crystal, case, method, result
gaseous Ta(allyl)Cl4, name: (allyl)tetrachlorotantalum, ωB97X-D3(BJ), shortest Ta-C distance (center to ligand) 2.193 Å; longest Ta-C distance (center to ligand) 2.772 Å; shortest Ta-Cl distance (center to ligand) 2.273 Å; longest Ta-Cl distance (center to ligand) 2.329 Å; smallest Cl-Ta-Cl angle 91 degrees; largest Cl-Ta-Cl angle 173 degrees
gaseous TaMe5⁺, "doublet, rearranged, cation of: pentamethyltantalum", ωB97X-D3(BJ), shortest Ta-C distance 2.072 Å